Computed values

At the linear response in r²SCAN level, CaMg4Cd2 (P42/mnm, No. 136) shows an electron-phonon coupling constant of 0.44.
At the DFT (PBEsol) level, SrPd2As2 (I4/mmm) shows a V/N of 19.4 Å³ per atom.
According to HSE06 hybrid DFT, InP3O9 (P-1, No. 2) has an E_form of -2.19 eV per atom.
According to r²SCAN+U, Mg2Ni3O8 (C2/m, No. 12) (without spin polarization) has a V/N of 10.2 Å³ per atom.
At the r²SCAN+rVV10 level, AgMgAlTe3 (Cm, No. 8) shows a shear modulus of 14 GPa and an E of 39 GPa.
According to r2SCAN meta-GGA, Ba2LaMn2O7 (I4/mmm, No. 139) has a shear modulus of 68 GPa and an E of 175 GPa.
According to r2SCAN meta-GGA, Sc2Mg3Os (P4/mmm) has an E_form of -0.26 eV per atom.
At the r²SCAN+D4 level, Nb2C (P-3m1) shows a magnetic moment of 0.00 Bohr magnetons per atom.
At the r2SCAN meta-GGA level, MnFe2Co3 (P4/mmm, No. 123) shows a principal plasma energy ratio ħω_p,mid/ħω_p,max of 0.94, an integrated solar absorptance A_sol of an optically flat surface of 42 %, a T_vis (daylight, 10 nm thick film) of 20 %, a localised surface plasmon Q factor (−ε1/ε2) for 300 nm light of 0.66, a R(300 nm) of 63 % and a reflectance difference between polarizations at 300 nm of 3 points.
According to r²SCAN+rVV10, Mn2In2O7 (Fd-3m, No. 227) has a calculated density of 6.58 g cm⁻³, an energy relative to the most stable decomposition products of -21 meV atom⁻¹ and an energy of cohesion of 4.95 eV per atom.
According to G₀W₀@r²SCAN, bixbyite In2O3 (Ia-3, No. 206) has a minimum vertical gap from one-shot GW before the excitonic correction of 2.92 eV.
According to r²SCAN+U, Na2LiMn(CO3)(PO4) (P1, No. 1) has a bulk modulus K of 56 GPa.
At the r2SCAN meta-GGA level, HfCoGa (P-62m) shows a bulk modulus K of 156 GPa.
At the phonons alone in r²SCAN, at 300 K level, Ag3SiS4 (I-42m) shows an electron λ_mfp (300 K, r2SCAN) of 1.2 nm.
According to r²SCAN+rVV10, NiInSb (F-43m, No. 216) has a calculated band-gap energy of 0.00 eV.
At the r²SCAN+rVV10 level, LuWN2 (P-1, No. 2) shows an E_form of -1.22 eV per atom.